Calculated properties

With r2SCAN on HSE06 geometries, we obtain for the Mg_{Al}–Hf_{Al} center in w-aluminum nitride (charge +1, spin 1/2, about Cs symmetry, nucleus: N with 4 Al at 1.89 to 1.90 Å, 2.89 Å from the atom with the most spin, mean of 2 alike) (remark: in a test radical the isotropic part was over 25% off the all-electron value) an isotropic ¹⁴N hfcc of 3.68 MHz and a ¹⁴N dipolar HFCC A_dip (A∥ = A_iso + 2A_dip) of 3.50 MHz.